First-principles data

NH adsorbed on Al-terminated θ-CuAl2(001)
functional: r2SCAN+rVV10//rev-vdW-DF2
remark: the same calculation in rev-vdW-DF2 missed its lab check
formation energy (against NH3(g) and H2(g)): -1.43 eV

rock-salt GaN doped with 50 at.% In (cation basis), stress-free, Ga24In24N48 SQS supercell, one configuration
functional: r2SCAN+rVV10
remark: the same calculation in HSE06 missed its lab check
calculated band gap (counting any defect levels): 1.0 eV

Si-Si bond cleavage in Si(OH)3-SiH2OH (a cluster model of silicon) by F⁻ in aqueous solution, microsolvated by 3 extra waters, 1 mol/L etchant, associative route
functional: PBE0-D3(BJ)/SMD//B3LYP-D4
remark: this method missed its lab check
Gibbs energy of the product complex relative to the separated reactants (25 °C): -101.4 kJ/mol

adsorbed CH3NH2 on silicon-terminated MoSi2(10-11) (hexagonal polymorph)
functional: r2SCAN+rVV10//rev-vdW-DF2
remark: the same calculation in rev-vdW-DF2 missed its lab check on binding energies
harmonic free energy of adsorption at 10 Pa (200 °C): -0.14 eV
harmonic free energy of adsorption at 10 Pa (300 °C): 0.12 eV
harmonic free energy of adsorption at 10 Pa (400 °C): 0.37 eV

Si0.5Ge0.5(100)-(2×1), with one H on each dimer atom, full inhibitor layer of aniline (bound by aniline → C6H6N* + H*, opening a bond of the surface), 1.22 nm² cell, 3.3 molecules per nm²
functional: HSE06-D3(BJ)//r2SCAN+rVV10
remark: r2SCAN+rVV10 missed its lab check on layers' densities and losses; this layer may not form
mean reaction energy per molecule: -0.61 eV
reaction energy of putting back the most weakly held molecule: -0.51 eV

amorphous InGaZnO4 cooled from the melt at 270 K/ps, O atom (bonded to 1 In, 1 Ga and 1 Zn; to 2 In, 1 Ga and 1 Zn without the defect; 2.96 Å from the defect) at an O vacancy (charge +2; the missing O was bonded to 1 In and 3 Zn; nearest metals Zn at 1.9 Å, Zn at 2.1 Å, In at 2.6 Å, Zn at 2.9 Å and Ga at 3.3 Å)
functional: LAK on r2SCAN geometries
remark: such values missed their lab check; a learned potential made the glass; includes a lasting rearrangement of the glass; the sign means little, as η is near 1
quadrupole coupling C_Q of ¹⁷O: -2.10 MHz

amorphous indium-zinc oxide (1:3 In:Zn), Zn atom (bonded to 4 O; 3.78 Å from the defect) at interstitial H (charge -1; as H on metal; nearest metals Zn at 1.7 Å, Zn at 1.7 Å, Zn at 2.6 Å, Zn at 2.6 Å and Zn at 2.7 Å)
functional: HSE06 on r2SCAN geometries
remark: such values missed their lab check; a learned potential made the glass; usually not the lowest form at this charge
quadrupole coupling C_Q of ⁶⁷Zn: 16.0 MHz

glassy Ga2O3, O atom (bonded to 3 Ga at 1.83 to 1.96 Å), defect-free quenched configuration #3
functional: HSE06 on r2SCAN geometries
remark: such values missed their lab check; a learned potential made the glass
quadrupole coupling C_Q of ¹⁷O: 5.87 MHz

gas-phase reaction Al(N(CH3)2)F2 → AlF2 + N(CH3)2
functional: a collision-limit estimate on CCSD(T)//PBE0-D3(BJ) with Lindemann falloff
remark: not checked against measurements
log10 of an upper bound on the rate constant in s⁻¹ (300 °C, in 100 Pa of N2): -16.4

gaseous dicarbonyl(cyclopentadienyl)cobalt (CoCp(CO)2), C atom (bonded to O and Co; one of 2 alike), gas phase, single molecule
functional: PBEsol ΔSCF on r2SCAN+rVV10 geometries
core-level C 1s binding energy (from the vacuum level, calibrated to one measured line): 292.87 eV
core-level C 1s binding-energy shift (relative to C bonded to 4 H in gaseous CH4): 2.03 eV

otherwise Cl-covered Si(001)-2×1, reaction Si4H10(g) → Si2H5* + Si2H5* (dissociative adsorption) at the two atoms of one dimer (bare Si and bare Si), 2.36 nm² cell
functional: HSE06-D3(BJ)//r2SCAN+rVV10 with a ωB97M-V cluster correction
remark: not checked against measurements
adsorption energy before reaction (negative if bound): -1.05 eV
reaction energy (from the separated reactants to the product): -2.86 eV

the gas-phase reaction MoCl5 + Si(OCH3)(OSiH3)3 → Mo(CH3O)Cl4 + SiCl(OSiH3)3, second reactant: a molecular model of a methoxy group; surface modeled: silica
functional: transition-state theory with Eckart tunneling on r2SCAN-D4//ωB97X-D3(BJ)
remark: not checked against measurements
log10 of the rate constant in cm³ molecule⁻¹ s⁻¹ (100 °C, high-pressure limit): -23.5
log10 of the rate constant in cm³ molecule⁻¹ s⁻¹ (200 °C, high-pressure limit): -22.3
log10 of the rate constant in cm³ molecule⁻¹ s⁻¹ (300 °C, high-pressure limit): -21.5
log10 of the rate constant in cm³ molecule⁻¹ s⁻¹ (400 °C, high-pressure limit): -20.8